First-principles data

Compound & Case & Theory & Remark & ⁷¹Ga quadrupolar coupling constant C_Q [MHz] \\
\hline
amorphous InGaZnO$_{4}$ cooled from the melt at 3 K/ps & Ga atom (bonded to 4 O; 2.64 Å from the defect) at an O vacancy (charge +2; the missing O was bonded to 1 In, 1 Ga and 2 Zn; nearest metals Zn at 2.1 Å, In at 2.2 Å, Zn at 2.3 Å, Ga at 2.6 Å and Ga at 3.6 Å) & LAK on r2SCAN geometries & such values missed their lab check; a learned potential made the glass; includes a lasting rearrangement of the glass; the sign means little, as η is near 1 & 20.6 \\